| compound | space group | case | method | result |
|---|---|---|---|---|
| W3SnS7Se | P3m1 | arsenic replacing sulfur (site 7 of 7), 1 in 21 | HISS | mean density of states in a window of roughly ±0.4 eV centred on E_F 0.096 states/eV per atom |
| FeIr3 | P4/mmm | lead replacing iridium (site 2 of 2), 1 in 24 | HSE06 | mean density of states in a window of roughly ±0.4 eV centred on E_F 0.638 states/eV per atom; spin polarization ratio near the Fermi energy -0.78 %; maximum atom-resolved spin moment 3.633 μ_B |
| MoWPt4 | P6/mmm | - | AM05 | mean density of states in a window of roughly ±0.4 eV centred on E_F 0.782 states/eV per atom |
| BaPt2Ga2 | I4/mmm | - | HSE06 | mean density of states in a window of roughly ±0.4 eV centred on E_F 0.454 states/eV per atom |
| CaHfPd6 | P4/mmm | barium replacing calcium, 1 in 4 | HSE06 | mean density of states in a window of roughly ±0.4 eV centred on E_F 0.218 states/eV per atom |
| Pd3Te2 | Cmcm | platinum replacing palladium (9-fold site), 8.33% Pt | r2SCAN | mean density of states in a window of roughly ±0.4 eV centred on E_F 0.525 states/eV per atom |
| triniobium octabromide (Nb3Br8) | - | isolated sheet | rev-vdW-DF2 | mean density of states in a window of roughly ±0.4 eV centred on E_F 0.259 states/eV per atom |
| La3Ru | Pnma | Fe substituting for Ru, 1 in 8 | r2SCAN+rVV10 | mean density of states in a window of roughly ±0.4 eV centred on E_F 1.042 states/eV per atom |
| ZrCuGa | F-43m | - | HSE06 | mean density of states in a window of roughly ±0.4 eV centred on E_F 0.154 states/eV per atom |
| SrAuAs | P-6m2 | neutral antisite gold on the arsenic sublattice, 24-atom cell | HSE06 | mean density of states in a window of roughly ±0.4 eV centred on E_F 0.214 states/eV per atom |
| Mg4Zr2Ag3AuGa4 | Pm | - | r2SCAN | mean density of states in a window of roughly ±0.4 eV centred on E_F 0.409 states/eV per atom; energy relative to the composition-weighted average of Mg2ZrAu2Ga2 and Mg2ZrAg2Ga2 in their R-3m forms 1.654 meV/atom |
| Sc3Ni2Ga | P4/mmm | cobalt replacing nickel, 1 in 8 | PBEsol | mean density of states in a window of roughly ±0.4 eV centred on E_F 0.671 states/eV per atom |